Calculations on Li3FeSiO5 (space group P1) with r²SCAN+U yield a net moment of 0.0 μB per atom.